DFT results

scheelite-type scandium orthovanadate, substitutional Ni impurity at the Sc site, 1 of 10 replaced by DFT-r2SCAN → net spin moment of the cell 3 μB, largest spin moment on one atom 1.993 μB
InAl2P2As [P63mc], Ge substituting for As, 1 in 8 by PBEsol+D3 (remark: doubtful: the moment doesn't fit the electron count, so bands are partly filled on this k-mesh) → net spin moment of the cell 0.527 μB, largest spin moment on one atom 0.056 μB
wolframite-type magnesium molybdate, substitutional Ti impurity at the Mo site, 1 of 4 replaced by r2SCAN+D3(BJ)-ATM → net spin moment of the cell 2 μB, largest spin moment on one atom 0.766 μB
CsRbAg2ZrTe4 [No. 3], substitutional Bi impurity at the Te site (site 1 of 2), 1 of 16 replaced by AM05 → net spin moment of the cell 0.996 μB, largest spin moment on one atom 0.269 μB
Ca2MnBr6, neutral Mn-on-Ca antisite defect in a sheet, 27 atoms per supercell by MS1 → net spin moment of the cell 20 μB, largest spin moment on one atom 4.562 μB
Ta2VO6 [No. 136], substitutional Au impurity at the Ta site, 1 of 8 replaced by MS1 (remark: not the ground state) → net spin moment of the cell 8 μB, largest spin moment on one atom 1.871 μB
Sc3In3Ga2N8 [P2/m], neutral In vacancy (site 2 of 2), 32-atom cell by DFT-r2SCAN (remark: doubtful: the moment doesn't fit the electron count, so bands are partly filled on this k-mesh) → net spin moment of the cell 2.351 μB, largest spin moment on one atom 0.305 μB
MgSc2MnO6 [No. 148], substitutional Na impurity at the Mg site, 1 of 4 replaced by SOGGA → net spin moment of the cell 11 μB, largest spin moment on one atom 2.644 μB
MnZnTi2O6 [No. 146], substitutional In impurity at the Zn site, 1 of 4 replaced by r2SCAN+rVV10 (remark: doubtful: the run may have ended in a false, metastable or unconverged electronic or spin state) → net spin moment of the cell 21 μB
AgAlS2 (silver aluminum disulfide) [No. 156], substitutional Cr impurity at the Ag site, 1 of 9 replaced by BEEF-vdW → net spin moment of the cell 5 μB, largest spin moment on one atom 4.030 μB
Ce3AlC [Pm-3m], Zn substituting for Al, 1 in 8 by DFT-PBEsol (remark: doubtful) → net spin moment of the cell 8.329 μB
Cd4GeSe6 [No. 9], substitutional P impurity at the Se site (site 1 of 6), 1 of 24 replaced by r2SCAN+rVV10 → net spin moment of the cell 1 μB, largest spin moment on one atom 0.407 μB
Li2B2S5 [No. 63], substitutional C impurity at the B site, 1 of 8 replaced by PBEsol+SOC → net spin moment of the cell 1 μB, largest spin moment on one atom 0.284 μB, largest orbital moment on one atom, in size 0.000 μB
CsCd4P3 [No. 123], substitutional Sn impurity at the P site (4-fold site), 1 of 12 replaced by DFT-r2SCAN (remark: doubtful) → net spin moment of the cell 0.333 μB, largest spin moment on one atom 0.076 μB
TaMo3Se6Te2 [P3m1], Sb substituting for Mo (site 2 of 3), 1 in 9 by DFT-HSE06 (remark: doubtful: the run may have ended in a false, metastable or unconverged electronic or spin state) → net spin moment of the cell 0.286 μB, largest spin moment on one atom 0.056 μB
ordered Sc0.625In0.375N [No. 99], substitutional Pb impurity at the In site (site 2 of 3), 16.7% Pb substitution by TASK (remark: doubtful) → net spin moment of the cell 0.250 μB, largest spin moment on one atom 0.094 μB
CaMoO4 (calcium molybdenum oxide) [No. 141], substitutional vanadium impurity at the Mo site, 1 of 6 replaced by r2SCAN+rVV10 → net spin moment of the cell 1 μB, largest spin moment on one atom 0.237 μB
indium orthovanadate-V, substitutional Ca impurity at the In site, 1 of 4 replaced by DFT-r2SCAN → net spin moment of the cell 1 μB, largest spin moment on one atom 0.234 μB
Cs3MnF7 [No. 127], substitutional Sr impurity at the Cs site (10-fold site), 1 of 12 replaced by DFT-PBEsol (remark: doubtful: the moment doesn't fit the electron count, so bands are partly filled on this k-mesh) → net spin moment of the cell 12.86 μB, largest spin moment on one atom 2.874 μB
CrI3 (chromic iodide) [No. 162], neutral interstitial H atom, 24 atoms per supercell by r2SCAN0 → net spin moment of the cell 19 μB, largest spin moment on one atom 3.537 μB
Al3B2N5 [No. 160], neutral Al monovacancy (site 2 of 3), 40 atoms per supercell by WC (remark: doubtful: the moment doesn't fit the electron count, so bands are partly filled on this k-mesh) → net spin moment of the cell 1.875 μB, largest spin moment on one atom 0.446 μB
orthorhombic BeSiN2 [Pna21], Pt substituting for Be, 1 in 8 by r2SCAN+D3(BJ)-ATM → net spin moment of the cell 2 μB, largest spin moment on one atom 0.897 μB
α-trizinc divanadate, substitutional Pt impurity at the vanadium site, 1 of 4 replaced by PBEsol+U → net spin moment of the cell 1 μB, largest spin moment on one atom 0.460 μB
Ba2TlPCl2 [No. 187], neutral Tl-on-Ba antisite defect, 24 atoms per supercell by DFT (LDA) → net spin moment of the cell 0.967 μB, largest spin moment on one atom 0.060 μB
InAl6P4As3 [No. 160], neutral P monovacancy (site 1 of 4), 42 atoms per supercell by DFT-r2SCAN → net spin moment of the cell 1 μB, largest spin moment on one atom 0.101 μB
Cs2IrPdO6 [No. 164], neutral interstitial H atom, 30 atoms per supercell by vdW-DF-C09 (remark: not the ground state) → net spin moment of the cell 7.998 μB, largest spin moment on one atom 1.260 μB
K2MgH4Cr2O10 [No. 2], substitutional Br impurity at the O site (site 3 of 5), 1 of 20 replaced by DFT-r2SCAN → net spin moment of the cell 0.999 μB, largest spin moment on one atom 0.914 μB
CrPO5 [Cc], neutral P-on-Cr antisite, 28-atom cell by WC → net spin moment of the cell 3 μB, largest spin moment on one atom 1.007 μB
In3SbS6 [P21/m], Si substituting for Sb, 1 in 4 by MGGAC → net spin moment of the cell 1.011 μB, largest spin moment on one atom 0.298 μB
Ge2N2O [No. 8], substitutional Ta impurity at the Ge site, 1 of 12 replaced by DFT-r2SCAN → net spin moment of the cell 1 μB
Ba6Ni2SiO7 [No. 1], close dopant pair by DFT-PBEsol → net spin moment of the cell 6 μB, largest spin moment on one atom 1.240 μB, interaction energy of the pair (negative for attraction) -1.837 eV
CaGeP2O8 [No. 15], substitutional Bi impurity at the Ge site, 1 of 4 replaced by DFT-r2SCAN → net spin moment of the cell 1 μB, largest spin moment on one atom 0.163 μB